First-principles data

| crystal | case | method | remark | result |
|---|---|---|---|---|
| reaction Al(N(CH$_{3}$)$_{2}$)Br$_{2}$* → AlBr$_{2}$* + N(CH$_{3}$)$_{2}$* on Al-terminated D023-ZrAl$_{3}$(110) | - | rev-vdW-DF2 | this method puts whole depositions too far uphill | reaction energy with each species adsorbed separately -0.01 eV |
| amorphous Ga-Zn-O with Ga:Zn = 1:2 | O atom (bonded to 1 Ga and 3 Zn at 1.84 to 2.08 Å), no defects, quench #3 | r2SCAN meta-GGA | such values missed their lab check; a learned potential made the glass | electric quadrupole coupling constant C_Q of the O-17 nucleus -3.36 MHz; EFG asymmetry parameter η 0.53 |
| intermediate in the insertion channel leading to Ga(SiHClCH$_{3}$)(CH$_{3}$)$_{2}$ in the gas-phase Ga(CH$_{3}$)$_{3}$ + SiHCl reaction | singlet, whose only reacting bonds are the old Ga-C and the new Si-C, off the path | ωB97M-V//ωB97X-D3(BJ) | not checked against measurements | H − H(separated reactants) at 298 K -73.1 kJ/mol |
| C-type Y$_{2}$O$_{3}$ | Y-site Ca ($\mathrm{Ca_{Y}}$), lowest-energy structure taken separately for each charge | DD-r2SCAN | not checked against measurements | minimum eigenvalue of the elastic dipole tensor P(q = -1), electron chemical potential at the VBM (positive for a defect that expands the host) 2.5 eV; middle of the three eigenvalues of the elastic dipole P, charge state q = -1, Fermi level pinned at the VBM, P > 0 for expansion 2.5 eV; largest elastic dipole eigenvalue at charge -1, Fermi energy at the valence-band maximum (positive if the lattice expands) 3.7 eV |